Simulation summary

triclinic AgSb<sub>2</sub>Br<sub>12</sub> (#2), -1.2% equibiaxial strain in (001) | HISS | calculated VBM–CBM gap: 0.00 eV